Calculated properties

SCAN run on BiSbSe2Te, 2D sheet, biaxially strained in plane by +1% finished: theoretical lowest direct band-gap energy E_dir = 1.193 eV
GLLB-SC run on CsI (Fm-3m), +2% biaxial strain in the (111) plane finished: theoretical lowest direct band-gap energy E_dir = 7.493 eV; vs expt.: unstrained CsI (Pm-3m): band gap 6.1 eV (300 K, Tl-activated scintillator)
DFT-PBEsol run on Y2MgS4 (Fd-3m, cubic), with the lattice vectors of MgSc2S4 finished: theoretical lowest direct band-gap energy E_dir = 1.453 eV
B3LYP run on Si2GeO6 (C2, monoclinic), +2.4% biaxial strain in (001), no Poisson relaxation finished: theoretical lowest direct band-gap energy E_dir = 7.147 eV
DFT-PBEsol run on ZrAl2PbO6 (R32, rhombohedral) finished: theoretical lowest direct band-gap energy E_dir = 2.745 eV
HSE06@PBE run on Li4NH (I41/a, tetragonal) finished: theoretical lowest direct band-gap energy E_dir = 3.463 eV
rev-vdW-DF2 run on ordered Mg0.5Zn0.5Cl2 (P-4m2, tetragonal), uniaxial strain ∥ [110]: -1% finished: theoretical lowest direct band-gap energy E_dir = 3.976 eV
rev-vdW-DF2 run on Ge2SnN4 (R3m, rhombohedral) finished: theoretical lowest direct band-gap energy E_dir = 1.000 eV